DFT results

| Formula | Case | Functional | Remark | Schottky barrier for electrons Φ<sub>Bn</sub> (P away from the contact) [eV] | Electron barrier height for polarization directed toward the interface [eV] | Hole barrier height for polarization directed away from the interface [eV] | Depth of the valence-band maximum below the electrode Fermi level (P toward the interface) [eV] |
|---|---|---|---|---|---|---|---|
| a shorted capacitor of polar (Pca21) Hf0.5Zr0.5O2 (001) between Ti-ended TiN(111) electrodes | 8 cation planes thick, ordered alloy, rock-salt TiN strained to fit the film, abrupt single-domain model, polarization counted from cubic fluorite, with V in place of all the outermost cations and 1/2 O added for each outermost cation at its top interface, polarized away from the top interface | r²SCAN+rVV10 | the same calculation in HSE06 missed its lab check; some inner layers became distorted; sensitive to spin | 2.20 | 0.56 | 2.42 | 4.05 |
| a shorted capacitor of polar (Pca21) HfO2 (001) between Mo(110) electrodes | 8 cation planes thick, bcc Mo strained to fit the film, abrupt single-domain model, polarization counted from cubic fluorite, with 1/2 O added for each outermost cation at its top interface, polarized toward the top interface | HSE06 band edges on the r²SCAN+rVV10 line-up | this method missed its lab check | 2.26 | 2.08 | 3.86 | 4.04 |